Simulation summary

Compound, System, Functional, Remark, ¹⁷O QCC (C_Q) [MHz]
"InGaZnO₄ (amorphous, low density, 5.24 g/cm³)", "O atom (bonded to 2 In and 1 Zn; 3.45 Å from the defect) at an O vacancy holding one H (charge -1; as H on metal; the missing O was bonded to 1 In, 1 Ga and 1 Zn; nearest metals In at 1.5 Å, Ga at 1.7 Å, Zn at 1.9 Å, Zn at 3.4 Å and Zn at 3.4 Å)", LAK on r2SCAN geometries, "such values missed their lab check; a learned potential made the glass; metals trap two of the electrons, and in HSE06 such forms are almost never as stable as charge +1; the sign means little, as η is near 1", 4.86
amorphous In-Zn mixed oxide with a molar In-to-Zn ratio of 1:3, "O atom (bonded to 2 In and 2 Zn at 1.93 to 2.31 Å), defect-free quenched configuration #4", r2SCAN with semicore states, such values missed their lab check; a learned potential made the glass, 2.07